[r²SCAN] Ta4CoP [P4/mcc], carbon substituting for phosphorus, 1 in 4: substitution energy E_sub = 2.5 eV
[r²SCAN] Ti4C2GeSn [P-6m2]: E_form = -0.9 eV per atom
[WC] CuPbAsO4(010) slab [P-1], 11.4 Å film: electron affinity = 3.5 eV
[PET-OMAD-S (machine-learned potential)] Ca2PdH4 [I4/mmm], (100) surface, 3.5 Å film: γ_surf = 0.7 J/m^2
[TM] LiUFe4P4 [Cmmm], sulfur substituting for phosphorus (site 1 of 2), 25% S: D(E) averaged from about 0.4 eV below to about 0.4 eV above EF = 0.818 states/eV per atom
[r²SCAN+rVV10] Ag2HgGeSTe3 [Cm], arsenic substituting for sulfur, 1 in 4: substitution energy E_sub = 1.2 eV
[LDA] Zr3AlN, (110) film, about 10 Å thick: vacuum work function = 2.8 eV
[r²SCAN] MgSc3O [Pm-3m], neutral magnesium on the scandium site, 40-atom cell: mean radial shift ⟨Δr⟩ of the defect's first neighbours (negative if inward) = 0.037 angstrom, largest displacement of a host atom = 0.037 angstrom